Computed values

Formula & Space group & Case & Functional & Remark & Result & experiment \\
\hline
monoclinic Lu₂Si₂O₇ & C2/m, No. 12 & Ag(Lu) center, 1 in every 6 substituted & PBEsol & - & total magnetic moment per cell 2 μ_B; maximum spin magnetic moment on a single atom 0.746 μ_B & - \\
trigonal Na₂ThAs₂ & P-3m1, No. 164 & neutral V(As) center, 45 atoms/cell & r2SCAN & - & avg. 1NN radial relaxation around the defect (+ outward, − inward) -0.025 angstrom; largest host-atom relaxation distance 0.298 angstrom & - \\
Hf2MoPtSi2 & Pmn21 & - & r2SCAN & - & volume 16 Å^3/atom & - \\
monoclinic CuCrGeS₄ & C2/m, No. 12 & neutral V(Ge) center, 28 atoms/cell & PBE0 & doubtful & total magnetic moment per cell 0.500 μ_B; maximum spin magnetic moment on a single atom 2.874 μ_B & - \\
(110)-oriented tetragonal Sc₃PtNi₂ surface & P4/mmm, No. 123 & 9.0-Å-thick slab & r2SCAN & - & surface formation energy 1.3 J/m2 & - \\
orthorhombic Ca₂SnO₄ & Pbam, No. 55 & Au(Sn) center, 1 in every 4 substituted & optB86b-vdW & doubtful & computed maximum gap around the Fermi energy 0.693 eV & undoped Ca2SnO4 (Pbam): band gap 5.05 eV \\
infinite-layer SrCuO₂ & P4/mmm, No. 123 & - & LDA & - & near-Fermi-level density of states (DOS, window half-width ≈ 0.4 eV) 0.217 states/eV per atom & - \\
MnAl6Si2 & P-62m & (10-10) surface, 11.8 Å film & optB86b-vdW & doubtful & near-Fermi-level density of states (DOS, window half-width ≈ 0.2 eV) 0.467 states/eV per atom & - \\
YAl₃O₆ & - & slab model of the (100) surface, thickness: approx. 10 Å, indexing: ordered cell, substitution: Sc for outermost Al & HISS & - & computed direct gap E_g,dir 2.714 eV & - \\
Sr6ZnIn & C2/m & neutral Sr-on-In antisite, 32-atom cell & BEEF-vdW & doubtful: the average over energy may be far from the value at the Fermi level itself, and can even change the other way & near-Fermi-level density of states (DOS, window half-width ≈ 0.4 eV) 1.057 states/eV per atom & - \\
Pd2NiZn & Fm-3m & - & PBEsol+DMFT & - & maximum dynamically screened moment of a d shell in the paramagnetic state 0.839 μ_B; largest instantaneous d-shell magnetic moment 1.026 μ_B & - \\
tetragonal Pt₃In & I4/mmm, No. 139 & - & BLYP & - & near-Fermi-level density of states (DOS, window half-width ≈ 0.2 eV) 0.849 states/eV per atom; ⟨v_F⟩ 3.521 10⁵ m/s & - \\
rhombohedral Y₃Sc₃In₂N₈ & R-3m, No. 166 & C(N) center (site 3 of 4), 1 in every 24 substituted & PBEsol & doubtful & total magnetic moment per cell 0.280 μ_B; maximum spin magnetic moment on a single atom 0.099 μ_B & - \\
tetragonal Ag₂Cu₃ & P4/nmm, No. 129 & - & r2SCAN & - & a-axis lattice constant 2.897 angstrom; lattice constant c 16.45 angstrom & - \\
monoclinic HfSe₃ & P2₁/m, No. 11 & Bi(Se) center (site 2 of 3), 1 in every 24 substituted & r²SCAN+D3(BJ) & - & a-axis lattice constant 5.279 angstrom; cell length b 3.704 angstrom; lattice constant c 9.621 angstrom; ⟨d_NN⟩ at the dopant site 2.707 angstrom; ΔV_atom/V_atom -1.170 % & - \\
monoclinic Ba₃Pt₇Sn₂ & C2/m, No. 12 & - & r2SCAN & - & a-axis lattice constant 10.15 angstrom; cell length b 5.860 angstrom; lattice constant c 9.441 angstrom & - \\
(001)-oriented cubic WPt₁₂ surface & Im-3, No. 204 & 11.1-Å-thick slab & EAM (force field) & - & surface formation energy 2.4 J/m2 & - \\
trigonal Ta₃CrAl₂C₂ & P3m1, No. 156 & neutral V(Ta) center (site 2 of 3), 32 atoms/cell & TPSS & - & near-Fermi-level density of states (DOS, window half-width ≈ 0.4 eV) 0.462 states/eV per atom & - \\
MgSbSe₂Br & - & slab model of the (110) surface, thickness: approx. 11 Å, indexing: ordered cell, substitution: Cl for outermost Br & PBEsol & - & computed direct gap E_g,dir 1.729 eV & - \\
InGaAl2Sb4 & I-4 & Tl substituting for In, 1 in 5 & HSE12s & - & computed maximum gap around the Fermi energy 1.277 eV; computed energy gap between occupied and unoccupied states 1.277 eV & - \\
orthorhombic RbK₃C₄O₄ & Amm2, No. 38 & - & HSE12 & doubtful: it includes the strain energy of another functional's geometry & ΔH_mix relative to KCO (I4/mmm) and RbCO (I4/mmm) 4.918 meV atom⁻¹ & - \\
tetragonal Ba₇BiSb₂O₂ & I4/mmm, No. 139 & neutral V(Ba) center (site 2 of 3), 24 atoms/cell & PBEsol & - & near-Fermi-level density of states (DOS, window half-width ≈ 0.4 eV) 0.074 states/eV per atom & - \\
WC-type MoN & P-6m2, No. 187 & Br(N) center, 12.5% Br substitution & r2SCAN & - & a-axis lattice constant 2.974 angstrom; lattice constant c 2.921 angstrom; average distance from the dopant site to its 6 nearest neighbors 2.502 angstrom; ΔV_atom/V_atom 11.07 % & - \\
monoclinic Mg₃SeTe₂ & Cc, No. 9 & - & PET-MAD-S 1.6 (machine-learned potential) & - & bulk elastic modulus 39 GPa & - \\
hexagonal MgZr₆Sn & P-6m2, No. 187 & neutral V(Zr) center (site 1 of 2), 24 atoms/cell & r2SCAN & - & near-Fermi-level density of states (DOS, window half-width ≈ 0.4 eV) 0.957 states/eV per atom & - \\
orthorhombic Ag₆Cu₅Al & Amm2, No. 38 & neutral V(Cu) center (next to 4 Ag, 2 Al and 6 Cu), supercell size: 36 atoms, reference: pure elements & r2SCAN & - & ΔE_f 0.8 eV & - \\
trigonal ZrTi₃C₂S₂ & P3m1, No. 156 & neutral V(S) center (next to 6 Ti), supercell size: 32 atoms, reference: pure elements & SevenNet-0 (machine-learned potential) & - & ΔE_f 3.1 eV & - \\
orthorhombic ordered In₀.₇₅Ga₀.₂₅Sb & Amm2, No. 38 & - & WC & - & volume 35 Å^3/atom & - \\
In2Al6P5As3 & P3m1 & - & r2SCAN & - & a-axis lattice constant 3.988 angstrom; lattice constant c 26.31 angstrom & - \\
monoclinic In₄AlGaAs₄Sb₂ & C2/m, No. 12 & - & PET-OMAD-S (machine-learned potential) & - & isotropic aggregate V_S 1.874 km/s; elastic-constant Debye temperature T_D 221.1 K & - \\
(11-20)-oriented rhombohedral PdAuIn surface & R-3m, No. 166 & 8.8-Å-thick slab & HSEsol+SOC & doubtful: it includes the strain energy of another functional's geometry & surface formation energy 0.9 J/m2 & - \\
chalcostibite CuSbS₂ & - & Mn(Sb) center, 1 in every 8 substituted & r²SCAN+rVV10 & - & total magnetic moment per cell 4.002 μ_B; maximum spin magnetic moment on a single atom 4.170 μ_B & - \\